DFT results

Task: estimate the RPBE//rev-vdW-DF2 result for the H-transfer step from adsorbed SiHF2 to the Rh(100) surface, SiHF2* → SiF2* + H* (remark: no saddle was found on the path).
Answer: energy of the highest point on the proposed path relative to the adsorbed reactant 0.00 eV

Task: estimate the rev-vdW-DF2 result for the reaction Co(CO)3(NO)* → Co(CO)2(NO)* + CO* on the Co/Si termination of CoSi(100) precovered by I at 4.3 per nm² (surface cell area 1.17 nm²) (remark: this method missed its lab check on clean surfaces' barriers; the surface itself rearranges; an adsorbed state may be short-lived; the barrier may be far too high, as the top wasn't joined to the reactant; no saddle, as the path falls straight to the products).
Answer: energy of the highest point on the proposed path relative to the adsorbed reactant 0.69 eV

Q: What does RPBE//rev-vdW-DF2 give for the surface reaction AlI3(ads) → AlI2(ads) + I(ads) on Al/Rh-terminated RhAl(110) initially covered with CH2CHCH2 at 3.0 per nm² (surface cell area 1.01 nm²) (remark: no saddle, and the path may rise further)?
A: The energy of the highest point on the proposed path relative to the adsorbed reactant is 0.91 eV and the highest energy on the proposed pathway, relative to the vapor-phase reactant is 0.53 eV.

Q: What does optB88-vdW//rev-vdW-DF2 give for Al(CH3)3* ⟶ Al(CH3)2* + CH3* on Al/Ir-terminated IrAl(110) with a prior CH3 areal density of 7.8 per nm² (surface cell area 1.02 nm²) (remark: the same calculation in rev-vdW-DF2 missed its lab check on clean surfaces' barriers; an adsorbed state may be short-lived; the surface itself rearranges; the layer rearranges into a higher form than its reference, and a lower one may exist; getting through the layer probably has a higher barrier; no saddle was found on the path)?
A: The energy of the highest point on the proposed path relative to the adsorbed reactant is 1.87 eV and the energy of the highest point on the proposed reaction path with respect to the isolated adsorbed products is 0.41 eV.

Task: estimate the optB88-vdW//rev-vdW-DF2 result for the reaction Si3H8* → SiH3SiH2* + SiH3* on Si-terminated MnP-type RhSi(011) (axes b < a < c) precovered with 4.4 CH2CHCH2 per nm² (surface cell area 1.58 nm²) (remark: the same calculation in rev-vdW-DF2 missed its lab check on clean surfaces' barriers; no saddle, and the path may rise further).
Answer: energy of the highest point on the proposed path relative to the adsorbed reactant 2.80 eV and highest energy on the proposed pathway, relative to the vapor-phase reactant 2.19 eV

Task: estimate the rev-vdW-DF2 result for SiH4(a) → SiH3(a) + H(a) on Si-terminated CoSi2(111) predosed to a coverage of 5.4 Co atoms/nm² (surface cell area 1.12 nm²) (remark: this method missed its lab check on clean surfaces' barriers; an adsorbed state may be short-lived; it may split as it lands; no saddle was found on the path).
Answer: energy of the highest point on the proposed path relative to the adsorbed reactant 0.05 eV

Q: What does rev-vdW-DF2 give for the reaction RuCl2(CO)3* → RuCl(CO)3* + Cl* on Ru/Si-terminated CsCl-type RuSi(110) precovered with 16.5 Ru per nm² (0.97 nm² cell) (remark: this method missed its lab check on clean surfaces' barriers; the program warned about an electronic state; an adsorbed state may be short-lived; it may split as it lands; no saddle, as the path falls straight to the products; further bonds break past the saddle; the top lies below the separated reactants or products)?
A: The energy of the highest point on the proposed path relative to the adsorbed reactant is -0.04 eV.

Task: estimate the RPBE//rev-vdW-DF2 result for Ni(PF3)4* ⟶ Ni(PF3)3* + PF3* on Al/Ni-terminated NiAl(110) with a C2H5 areal density of 4.9 per nm² (surface cell area 1.64 nm²) (remark: no saddle was found on the path; the reactant is unbound in this method, so this means little).
Answer: energy of the highest point on the proposed path relative to the adsorbed reactant 1.52 eV

Task: estimate the optB88-vdW//rev-vdW-DF2 result for the reaction Al(CH3)F2* → AlF2* + CH3* on Mo(110) (remark: the same calculation in rev-vdW-DF2 missed its lab check; no saddle, as the path falls straight to the products).
Answer: energy of the highest point on the proposed path relative to the adsorbed reactant 0.29 eV

Q: What does r2SCAN+rVV10//rev-vdW-DF2 give for SiI3* → SiI2* + I* on Si/Ti-terminated Ti5Si3(0001) (remark: the same calculation in rev-vdW-DF2 missed its lab check; run without spin, with rev-vdW-DF2's change with spin added; the program warned about an electronic state; the barrier may be far too high, as the path may not begin at the reactant's lowest pose; no saddle, as the path falls straight to the products; further bonds break past the saddle)?
A: The energy of the highest point on the proposed path relative to the adsorbed reactant is 0.50 eV.

Task: estimate the RPBE//rev-vdW-DF2 result for bond cleavage in N2O* yielding N2* and O* on the (111) facet of Ir after preadsorption of 1.9 C5H4Et per nm² (surface cell area 1.61 nm²) (remark: no saddle was found on the path; the reactant is unbound in this method, so this means little).
Answer: energy of the highest point on the proposed path relative to the adsorbed reactant 0.15 eV

Task: estimate the RPBE//rev-vdW-DF2 result for the formation of MoI3* and NH3* from Mo(NH3)I3* on the Mo/N-terminated (001) facet of β-phase Mo2N (remark: close to its periodic image, so may depend on the cell's size; no saddle, as the path falls straight to the products; further bonds break past the saddle).
Answer: energy of the highest point on the proposed path relative to the adsorbed reactant 0.10 eV

Task: estimate the rev-vdW-DF2 result for Ta(CH3)3(NH)Cl2* → Ta(CH3)3Cl2* + NH* on the N-terminated ε-TaN(10-11) surface (remark: this method missed its lab check; no saddle, and the path may rise further).
Answer: energy of the highest point on the proposed path relative to the adsorbed reactant 1.93 eV

Task: estimate the rev-vdW-DF2 result for the reaction Zr(CH3O)(MeCp)2(CH2)* → Zr(CH3O)(MeCp)2* + CH2* on Al-terminated D023-ZrAl3(110) (remark: this method missed its lab check; no saddle, and the path may rise further).
Answer: energy of the highest point on the proposed path relative to the adsorbed reactant 1.15 eV

Task: estimate the optB88-vdW//rev-vdW-DF2 result for the reaction AlCpI* → AlI* + (Cp)* on Al-terminated Ni2Al3(10-11) (remark: the same calculation in rev-vdW-DF2 missed its lab check; the barrier may be far too high, as the top wasn't joined to the reactant; no saddle, as the path falls straight to the products).
Answer: energy of the highest point on the proposed path relative to the adsorbed reactant 0.27 eV

Task: estimate the optB88-vdW//rev-vdW-DF2 result for MoF5* → MoF4* + F* on the Si-terminated tetragonal MoSi2(112) surface with 3.2 N(CH3)2/nm² preadsorbed (surface cell area 1.24 nm²) (remark: the same calculation in rev-vdW-DF2 missed its lab check on clean surfaces' barriers; an adsorbed state may be short-lived; it may split as it lands; no saddle, as the path falls straight to the products; further bonds break past the saddle).
Answer: energy of the highest point on the proposed path relative to the adsorbed reactant 0.19 eV

Task: estimate the r2SCAN+rVV10//rev-vdW-DF2 result for Si3H8(a) → SiH3SiH2SiH2(a) + H(a) on Si-terminated Mo3Si(110) predosed to a coverage of 5.9 I atoms/nm² (surface cell area 1.35 nm²) (remark: the same calculation in rev-vdW-DF2 missed its lab check on clean surfaces' barriers; it may split as it lands; the barrier may be far too high, as the top wasn't joined to the reactant; getting through the layer probably has a higher barrier; no saddle, as the path falls straight to the products).
Answer: energy of the highest point on the proposed path relative to the adsorbed reactant 0.90 eV